[scalar-relativistic r²SCAN] free pair of neutral arsenic and gold atoms, lowest electronic state obtained, classical binary collision, repulsive part of the potential only, arsenic on gold at rest, incident energy in the lab frame (remark: not checked against measurements): nuclear stopping cross section (at 138 eV) = 264 eV Å², nuclear stopping cross section (at 414 eV) = 523 eV Å², nuclear stopping cross section (at 1380 eV) = 990 eV Å², nuclear stopping cross section (at 4141 eV) = 1640 eV Å²